Calculated properties

DFT-PBEsol predicts that the (11-20) surface of Ge2HfTiO6 (R3m) (5.6 Å film) has a specific surface energy of 0.54 J/m^2.
r2SCAN+rVV10 predicts that a (001) slab of BiMnSe2Br (Pnma) (12.7 Å film) (remark: not the ground state; doubtful: it includes the strain energy of another functional's geometry) has a specific surface energy of 0.47 J/m^2.
r2SCAN+rVV10 predicts that a (100) slab of Pb7S2Se2Te3 (P-1) (8.9 Å film) has a specific surface energy of 0.51 J/m^2.
DFT (r2SCAN) gives a (001) slab of rock-salt thorium mononitride (10.2 Å film) a specific surface energy of 1.21 J/m^2.
PBEsol+D3(BJ) gives the (100) surface of In3BiSe (P21/m) (13.0 Å film) (remark: doubtful: it includes the strain energy of another functional's geometry) a specific surface energy of 0.77 J/m^2.
MS-B86bl predicts that a (11-20) slab of Al2CuPtTi2 (P-6m2) (8.7 Å film) (remark: doubtful: it includes the strain energy of another functional's geometry) has a specific surface energy of 1.84 J/m^2.
DFT-PBEsol gives a (10-10) slab of BiMoF6 (R-3) (4.9 Å film) a specific surface energy of 0.23 J/m^2.
DFT (LDA) gives a (100) slab of CdRb2F2Cl2 (I4/mmm) (4.6 Å film) (remark: doubtful: it includes the strain energy of another functional's geometry) a specific surface energy of 0.39 J/m^2.